Simulation summary

Task: estimate the kinetic Monte Carlo on r2SCAN (VASP) result for O/Rh(1 ML)/Ir(111) (30 L O2 dosed at 200 K).
Answer: O adatom coverage 0.44 ML

Task: estimate the DFT (r2SCAN) result for C in a void of the film (site 3, with 3 Ti, 3 Ge and 1 Si as neighbours) at a contact of amorphous Ti0.50(Si,Ge)0.50 on Si0.5Ge0.5, sample 3.
Answer: extra volume due to the impurity atom 3.72 Å³, residual energy following removal of the dopant impurity 0.0014 eV and magnitude of the volume change remaining once the dopant is removed 0.035 Å³